crystal & space group & case & theory & remark & result \\
\hline
Ca3Cu2O4Br2 & I4/mmm & sheet, 1 layer & r²SCAN+D3(BJ) & - & mean distance to the nearest neighbour 2.263 Å; height between the outermost atoms 9.080 Å; lattice constant a 3.826 Å \\
CoPdPt$_{3}$Ni$_{4}$ & #42 & - & r²SCAN & - & density 14.03 g/cm³; mean distance to the nearest neighbour 2.571 Å; lattice constant a 3.695 Å; lattice constant b 11.23 Å; lattice constant c 11.23 Å; mean distance from Pt to its 12 nearest neighbours 2.647 Å \\
ScSb & #194 & - & r²SCAN+SOC & doubtful & density of states within about 0.4 eV of the Fermi level 0.183 states/eV per atom \\
YScIrNi(110) & #216 & 6.9 Å film & HSE06 & doubtful: it includes the strain energy of another functional's geometry & surface energy 1.42 J/m² \\